According to HSE06, ordered Cs0.25Rb0.75Te in Pm has a calculated VBM–CBM gap of 1.68 eV.

At the HSE06 level, Zr3Mg in I4/mmm (remark: without LO-TO splitting) shows a highest-frequency Γ mode without LO–TO splitting of 264 cm^-1.

According to LDA, TlNa3I4 in Cmmm has a relative permittivity ε_r (electronic contribution, averaged over directions) of 4.333 and a zero-frequency electronic refractive index (directional average) of 2.082.

At the PBEsol level, ordered Al2CS0.5Se0.5 in I-4 shows an elastic stiffness constant C13 of 86.89 GPa, an elastic stiffness constant C33 of 157.7 GPa, an elastic stiffness constant C44 of 90.26 GPa, a Poisson's ratio (Hill) of 0.260, a longitudinal acoustic velocity (polycrystalline average) of 7.832 km s⁻¹ and a polycrystalline transverse sound velocity of 4.460 km s⁻¹.

According to PBEsol, Zn2SnSe4 in I-4 (at 3 GPa) (remark: without LO-TO splitting) has a highest-frequency Γ mode without LO–TO splitting of 251 cm^-1.

At the r2SCAN level, ε-InAu3 (under uniaxial strain of -3% in the [001] direction) shows a lowest optical-branch frequency at the BZ center (negative for an imaginary mode) of 45.89 cm^-1.

According to r2SCAN, In4Al4PAs7 in R3m has a unit-cell edge length a of 4.146 Å, a unit cell dimension c of 81.38 Å, a D_calc of 4.616 g/cm^3 and an average nearest-neighbor distance of 2.492 Å.

According to MACE-MPA-0 (machine-learned potential), SnInAg6 in P-6m2 has a K_0 of 64 GPa.

At the PBEsol level, InAuY2 in P4/mmm shows a ΔH_f of -0.72 eV atom⁻¹.

According to PET-OMAD-S (machine-learned potential), chalcopyrite MgSiAs2 has an elastic stiffness constant C44 of 37.75 GPa, a Poisson's ratio (Hill) of 0.327, a longitudinal acoustic velocity (polycrystalline average) of 5.031 km s⁻¹, a polycrystalline transverse sound velocity of 2.550 km s⁻¹ and a Debye temperature from elastic constants of 297.6 K.

According to HSE06, GaCdCuS3 in Cm has a ΔH_f of -0.73 eV atom⁻¹.

According to HSE12+SOC, ordered SrHgP0.5As0.5 in P-6m2 has an electronic density of states near the Fermi level (within about 0.2 eV) of 0.359 states/eV per atom.

At the MS2 level, Al2ZrSi in I4/mmm (remark: doubtful: it includes the strain energy of another functional's geometry) shows a ΔH_f of -0.44 eV atom⁻¹.

According to r2SCAN, K2CdThTe4 in P2/m has a lowest optical-branch frequency at the BZ center (negative for an imaginary mode) of 19.52 cm^-1, a relative permittivity ε_r (electronic contribution, averaged over directions) of 6.371 and a zero-frequency electronic refractive index (directional average) of 2.524.

According to r2SCAN, PbOsBe in I4mm has a ΔH_f of 0.33 eV atom⁻¹.

According to LDA, 4H hexagonal Ag (+2% equibiaxial strain in (0001)) (remark: doubtful) has a strain energy of 7.937 meV per atom.

According to r2SCAN+D4, InLaF6 in Fm-3m has an orientationally averaged effective hole mass (harmonic average) of 1.368 m_e.

At the r2SCAN+D3(BJ) level, Rh3P3I5Cl in P31m shows a cell volume per atom of 24.8 Å^3/atom.

At the r2SCAN+D3(BJ) level, CdI2-type SiS2 (+3% equibiaxial strain in (0001)) shows a strain energy of 24.45 meV per atom and a mean in-plane stress σ_∥ (positive = tensile) of 6.812 GPa.

In the lab, AlCu3 (phase not stated) shows a formation enthalpy of -16.8 kcal/mol (298 K). At the r2SCAN+rVV10 level, AlCu3 in I4/mmm shows a ΔH_f of -0.19 eV atom⁻¹.

According to PBEsol, AlTi2C in R3m has an electronic density of states near the Fermi level (within about 0.4 eV) of 0.427 states/eV per atom and a highest phonon frequency at q = 0 for the cell used in the calculation of 689.4 cm^-1.

According to PET-OMAD-S (machine-learned potential), SnCaS3 in Pnma has a ΔH_f of -1.05 eV atom⁻¹.

According to r2SCAN, MgRhRuTi in F-43m has a dimensionless electron–phonon coupling λ_el-ph of 0.309 and an electron mean free path at room temperature of 8.795 nm.

According to HISS, AlMoTi2N2 in Imm2 (external pressure of 16 GPa) has a calculated VBM–CBM gap of 0.00 eV.